Calculated properties

Task: estimate the DFT (r2SCAN) result for Ge2NbV2Zr (space group No. 99).
Answer: ΔE_f -0.6 eV/atom

Q: What does r²SCAN+rVV10 give for C16H18Au2Cl2S2 (space group No. 14)?
A: The ΔE_f is -0.1 eV/atom.

Task: estimate the r²SCAN+rVV10 result for CsNa4Br5 (space group C2/m).
Answer: ΔE_f -1.8 eV/atom

Q: What does DFT (r2SCAN) give for TiNi14Si (space group P4/mmm)?
A: The ΔE_f is -0.2 eV/atom.

Task: estimate the DFT (r2SCAN) result for TaFe2Ru (space group P4mm).
Answer: ΔE_f -0.2 eV/atom

Q: What does DFT (r2SCAN) give for Y2Ni2Al (space group Immm)?
A: The ΔE_f is -0.5 eV/atom.

Q: What does DFT (r2SCAN) give for DyPdSn (space group No. 62)?
A: The ΔE_f is -1.0 eV/atom.

Q: What does DFT (r2SCAN) give for CaMgYZn (space group No. 99)?
A: The ΔE_f is -0.2 eV/atom.

Task: estimate the DFT (r2SCAN) result for BiF5Rb2 (space group No. 62).
Answer: ΔE_f -2.8 eV/atom

Q: What does r²SCAN+U give for FeO4Pt (space group No. 65)?
A: The ΔE_f is -1.1 eV/atom.

Q: What does DFT (r2SCAN) give for MnSi3V4 (space group No. 140)?
A: The ΔE_f is -0.6 eV/atom.

Task: estimate the r²SCAN+rVV10 result for LiPo2RbZn (space group No. 119).
Answer: ΔE_f -0.8 eV/atom